First-principles data

Task: estimate the r2SCAN result for Tm6ReO12 in R-3.
Answer: nearest neighbours (Re–O) 1.93 Å and nearest neighbours (Tm–O) 2.15 Å

Task: estimate the r2SCAN+rVV10 result for rhombohedral Bi2SnTe4 in R-3m, No. 166.
Answer: nearest neighbours (Bi–Te) 3.06 Å and nearest neighbours (Sn–Te) 3.15 Å

Q: What does r2SCAN+rVV10 give for rhombohedral Ge2SeS in R3m, No. 160?
A: The nearest neighbours (Ge–S) is 2.45 Å and the nearest neighbours (Ge–Se) is 2.53 Å.

Q: What does r2SCAN give for hexagonal CaCoOS in P63mc, No. 186?
A: The nearest neighbours (Co–O) is 1.86 Å, the nearest neighbours (Ca–O) is 2.27 Å and the nearest neighbours (Co–S) is 2.30 Å.

Task: estimate the r2SCAN result for Ca2GeO4 in Fddd.
Answer: nearest neighbours (Ge–O) 1.76 Å and nearest neighbours (Ca–O) 2.31 Å

Task: estimate the r2SCAN result for cubic ZnRh2Se4 in Fd-3m, No. 227.
Answer: nearest neighbours (Rh–Se) 2.49 Å and nearest neighbours (Zn–Se) 2.49 Å

Task: estimate the r2SCAN result for tetragonal GdNi2P2 in I4/mmm, No. 139.
Answer: nearest neighbours (Ni–P) 2.27 Å and nearest neighbours (Gd–P) 2.99 Å

Q: What does r2SCAN+rVV10 give for ZnBeTe2 in P-4m2?
A: The nearest neighbours (Be–Te) is 2.47 Å and the nearest neighbours (Zn–Te) is 2.61 Å.

Task: estimate the r2SCAN+U result for cubic Ba2CoTeO6 in Fm-3m, No. 225.
Answer: nearest neighbours (Te–O) 1.94 Å, nearest neighbours (Co–O) 2.14 Å and nearest neighbours (Ba–O) 2.89 Å

Task: estimate the r2SCAN+rVV10 result for Sc3AsTe3 in P21/m.
Answer: nearest neighbours (Sc–As) 2.75 Å and nearest neighbours (Sc–Te) 2.78 Å

Q: What does r2SCAN give for Eu2HoTaO6 in P21/c?
A: The nearest neighbours (Ta–O) is 2.00 Å, the nearest neighbours (Ho–O) is 2.23 Å and the nearest neighbours (Eu–O) is 2.46 Å.

Task: estimate the r2SCAN result for monoclinic Ca4Hf4O11 in Pm, No. 6.
Answer: nearest neighbours (Hf–O) 2.06 Å and nearest neighbours (Ca–O) 2.32 Å